First-principles data

crystal & system & method & remark & result \\
\hline
(-111)-oriented monoclinic HfO2 after surface hydroxylation (2.3 × 10¹⁴ terminal and 2.3 × 10¹⁴ bridging OH groups/cm²) & N atom (bonded to 2 C and Si, and to Hf of the surface) of intact adsorbed SiH(NMe2)3, coverage 0.76 × 10¹⁴ cm⁻² & HSE06 ΔSCF on r2SCAN+rVV10 geometries & its lab check passed, but had no case like this & N 1s binding energy (referenced to the vacuum level of the adsorbate-free surface, calibrated to one measured line) 404.17 eV \\
α-cristobalite SiO2(101) with 4.9 single silanols per nm² & N atom (in C10H24MoN3; bonded to 2 C and Mo) of the adsorbed product of the step O-H* + Mo(NtBu)2(NMe2)2 → O-Mo(NtBu)2(NMe2)* + HNMe2, coverage 0.61 per nm² & PBEsol ΔSCF on r2SCAN+rVV10 geometries & its lab check passed, but had no case like this; the product may have lower forms & N 1s binding energy (referenced to the vacuum level of the adsorbate-free surface, calibrated to one measured line) 404.11 eV \\
β-Si3N4(0001) with 6.0 NH2 and 6.0 NH per nm² & surface N atom (bonded to H and Si, and to Hf of the adsorbate; donating an H bond to N; level with the adsorbate-free surface's top heavy atom) beside the adsorbed product of the step N-Hf(C5H5)(NMe2)2* + NH3 → N-Hf(C5H5)(NH2)(NMe2)* + HNMe2 (earlier: HfCp(NMe2)3 binds at N-H and loses NMe2 as HNMe2), coverage 0.67 per nm² & r2SCAN ΔSCF on r2SCAN+rVV10 geometries & its lab check passed, but had no case like this; the product may have lower forms & N 1s binding energy (referenced to the vacuum level of the adsorbate-free surface, calibrated to one measured line) 400.35 eV; N 1s relative binding energy (substrate line set to zero) -0.07 eV; initial-state contribution to the N 1s core-level shift relative to the substrate peak -0.06 eV; final-state (screening) contribution to the N 1s binding energy shift from the substrate line -0.01 eV \\
unpassivated silicon (100) in the p(2×2) tilted-dimer structure & N atom (in C2H6N; bonded to 2 C, and to Si of the surface) of reacted SiH(NMe2)3 (split into C4H13N2Si (on Si) and C2H6N (on Si)), coverage 0.85 × 10¹⁴ cm⁻² & r2SCAN ΔSCF on r2SCAN+rVV10 geometries & its lab check passed, but had no case like this; other products may be lower & N 1s binding energy (referenced to the vacuum level of the adsorbate-free surface, calibrated to one measured line) 403.37 eV \\
Ru(0001), with a quarter layer of O in hcp hollows (2×2) & N atom (in C4H12N2Si; bonded to 2 C and Si) of reacted SiH2(NMe2)2 (split into C4H12N2Si (on O and Ru) and 2 × H (on Ru)), coverage 0.99 per nm² & r2SCAN ΔSCF on r2SCAN+rVV10 geometries & its lab check passed, but had no case like this; other products may be lower & Fermi-referenced N 1s XPS binding energy calibrated to a single measured peak 398.02 eV \\